First-principles data

Within transition-state theory on optB88-vdW//r²SCAN+rVV10 (no better than guessing on published processes), the initial uptake of HfCl4 after the inhibitor (dimethylamino)trimethylsilane (100 Pa; a layer with a one-molecule gap in each cell wherever it stays, which leaves bare HfO2 with none) on bare Cu(111) versus bare amorphous HfO2 (precursor at 10 Pa) (remark: r2SCAN+rVV10 missed its lab check on sticking probabilities; first steps on ideal surfaces, not a film's selectivity; one patch of a glass that a learned potential made; the limits are for a further step that takes 1 s or no time; this approach missed its lab check on selectivity; uptake on bare HfO2 may be too high) is found to have a lower limit of log10 of the uptake rate on Cu(111) over that on bare HfO2 (150 °C) of -8.1, a lower limit of log10 of the uptake rate on Cu(111) over that on bare HfO2 (250 °C) of -9.6, a lower limit of log10 of the uptake rate on Cu(111) over that on bare HfO2 (350 °C) of -10.6, a upper limit of log10 of the uptake rate on Cu(111) over that on bare HfO2 (150 °C) of 0.0, a upper limit of log10 of the uptake rate on Cu(111) over that on bare HfO2 (250 °C) of 0.0 and a upper limit of log10 of the uptake rate on Cu(111) over that on bare HfO2 (350 °C) of 0.0.